Simulation summary

diamond cubic Si [Fd-3m], Pt on Si's site, charge +1, spin 1/2, about C3v symmetry, nucleus: Si with 4 Si at 2.35 to 2.36 Å, 5.88 Å from the atom with the most spin, mean of 3 alike | HSE06 (remark: the isotropic part lacks core polarization) | smallest-magnitude principal value of the ²⁹Si hyperfine tensor -3.15 MHz | ²⁹Si A-tensor principal component of second-largest magnitude -3.30 MHz | largest-magnitude principal component of A(²⁹Si) -7.33 MHz
4H-SiC, Vac_{Si}–Vac_{C} complex, 4H polytype, charge +1, spin 3/2, on the hexagonal site of C and the hexagonal site of Si, about C3v symmetry, nucleus: Si with 4 C at 1.88 to 1.89 Å, 3.58 Å from the atom with the most spin, mean of 3 alike | HSE06 (remark: a state with opposed spins is lower; not HSE06's ground state; the isotropic part lacks core polarization) | smallest-magnitude principal value of the ²⁹Si hyperfine tensor 0.51 MHz | ²⁹Si A-tensor principal component of second-largest magnitude 0.75 MHz | largest-magnitude principal component of A(²⁹Si) 0.92 MHz
zinc-blende SiGe [F-43m], C on Si's site next to a vacancy of Si, an ordered alloy, charge +1, spin 1/2, about Cs symmetry, nucleus: Si with 4 Ge at 2.39 to 2.44 Å, 5.63 Å from the atom with the most spin | HSE06 (remark: sensitive to the k-mesh; the isotropic part lacks core polarization) | smallest-magnitude principal value of the ²⁹Si hyperfine tensor -12.5 MHz | ²⁹Si A-tensor principal component of second-largest magnitude -12.6 MHz | largest-magnitude principal component of A(²⁹Si) -20.5 MHz
β-Si3N4, Cr_{Si}, charge 0, spin 1, about Cs symmetry, nucleus: Si with 4 N at 1.71 to 1.74 Å, 2.94 Å from the atom with the most spin, mean of 4 alike | HSE06 (remark: the isotropic part lacks core polarization) | smallest-magnitude principal value of the ²⁹Si hyperfine tensor -7.03 MHz | ²⁹Si A-tensor principal component of second-largest magnitude -7.28 MHz | largest-magnitude principal component of A(²⁹Si) -9.78 MHz
alpha-quartz SiO2, N_{i}, charge 0, spin 1/2, about C1 symmetry, nucleus: Si with 4 O at 1.61 to 1.62 Å, 2.74 Å from the atom with the most spin | HSE06 (remark: the isotropic part lacks core polarization) | smallest-magnitude principal value of the ²⁹Si hyperfine tensor -0.36 MHz | ²⁹Si A-tensor principal component of second-largest magnitude 1.24 MHz | largest-magnitude principal component of A(²⁹Si) 1.27 MHz